Calculated properties

Cs3Ag3Sb2 (R-3m) was studied in PET-OMAD-S (machine-learned potential), where its atomic volume equals 35.6 Å³ per atom.